Computed values

| formula | system | functional | remark | result |
|---|---|---|---|---|
| fcc Cu symmetric tilt Σ5 (310)/[001] GB with Cr solute | substituting for Cu 2.1 Å from the boundary plane, one solute atom per 0.81 nm² | r²SCAN | this method missed its lab check | segregation energy from a substitutional site in bulk Cu (negative if bound) -0.06 eV |
| interfacial Pb in the Cu(111)/N-TiN(111) coincidence interface (N-terminated TiN) | one solute atom per 0.66 nm², matched at 4:3 surface cells, rotated by 30°, TiN strained by -2.4% and -2.4% | RPBE | not checked against measurements; an idealized interface, with no sites tried inside the TiN | segregation energy from a substitutional site in bulk Cu (negative if bound) (most stable site) 0.00 eV |
| Si impurity at the coincidence interface of (111)-oriented Cu and (0001)-oriented Ti | substituting on the most compressed Cu site, one solute atom per 0.66 nm², matched at 4:3 surface cells, rotated by 30°, Ti strained by -0.6% and -0.6% | r²SCAN | not checked against measurements; an idealized interface, with no sites tried inside the Ti | segregation energy from a substitutional site in bulk Cu (negative if bound) -0.05 eV |
| interfacial Y in the Cu(111)/bcc-Ta(110) coincidence-lattice supercell | one solute atom per 0.78 nm², matched at 14:10 surface cells, rotated by 10.2°, Ta strained by 3.1% and -2.7% | PBEsol | not checked against measurements; an idealized interface, with no sites tried inside the Ta | segregation energy from a substitutional site in bulk Cu (negative if bound) (most stable site) -0.53 eV |
| Mn at the Cu(111)/α-Al2O3(0001) coincidence interface with O-terminated α-Al2O3 | most stable interstitial site, one solute atom per 0.72 nm², matched at 13:4 surface cells, rotated by 13.9°, Al2O3 strained by -4.2% and -4.2% | r²SCAN | not checked against measurements; an idealized interface, with no sites tried inside the Al2O3; the host has moments that may be an artifact; the boundary rebuilt around the solute | segregation energy from a substitutional site in bulk Cu (negative if bound) -3.19 eV |
| Al impurity at the coincidence interface of (111)-oriented Cu and (110)-oriented W | one solute atom per 1.11 nm², matched at 10:8 surface cells, rotated by 5.3°, W strained by -0.3% and -2.3% | r²SCAN | not checked against measurements; an idealized interface, with no sites tried inside the W | segregation energy from a substitutional site in bulk Cu (negative if bound) (most stable site) -0.20 eV |
| Zn at the coincidence interface of Cu(111) with Al-terminated wurtzite AlN(0001) | one solute atom per 0.72 nm², matched at 13:9 surface cells, rotated by 13.9°, AlN strained by -2.2% and -2.2% | r²SCAN | not checked against measurements; an idealized interface, with no sites tried inside the AlN | segregation energy from a substitutional site in bulk Cu (negative if bound) (most stable site) -0.01 eV |
| Ru at the coincidence interface of Cu(111) with two sheets of 2H-MoS2 | substituting for Cu 3.2 Å from the interface plane, one solute atom per 1.04 nm², matched at 19:12 surface cells, rotated by 6.6°, MoS2 strained by -0.2% and -0.2% | r2SCAN+rVV10 | not checked against measurements; an idealized interface, with no sites tried inside the MoS2 | segregation energy from a substitutional site in bulk Cu (negative if bound) 0.09 eV |
| interfacial Mg in a coherent heterostructure of Cu(111) and two h-BN layers | one solute atom per 0.66 nm², matched at 1:1 surface cells, rotated by 0°, BN strained by 0.7% and 0.7% | RPBE+D4 | not checked against measurements; an idealized interface, with no sites tried inside the BN; its dispersion energy is unsure; its electronic state is unsure | segregation energy from a substitutional site in bulk Cu (negative if bound) (most stable site) -1.02 eV |
| Te at the coincidence interface of Cu(111) with Ru(0001) | one solute atom per 0.72 nm², matched at 13:12 surface cells, rotated by 16.1°, Ru strained by -2.7% and -2.7% | PBEsol | not checked against measurements; an idealized interface, with no sites tried inside the Ru | segregation energy from a substitutional site in bulk Cu (negative if bound) (most stable site) -0.45 eV |
| Os at the Cu/β-Si3N4 coincidence phase boundary, (111) plane of Cu against (0001) plane of β-Si3N4 | one solute atom per 0.50 nm², matched at 9:1 surface cells, rotated by 0°, Si3N4 strained by -0.3% and -0.3% | r²SCAN | not checked against measurements; an idealized interface, with no sites tried inside the Si3N4 | segregation energy from a substitutional site in bulk Cu (negative if bound) (most stable site) -0.40 eV |
| Nb at the coincidence interface of Cu(111) with Si-terminated 3C-SiC(111) | substituting on the most open Cu site, one solute atom per 0.72 nm², matched at 13:9 surface cells, rotated by 13.9°, SiC strained by -1.4% and -1.4% | r²SCAN | not checked against measurements; an idealized interface, with no sites tried inside the SiC | segregation energy from a substitutional site in bulk Cu (negative if bound) -0.64 eV |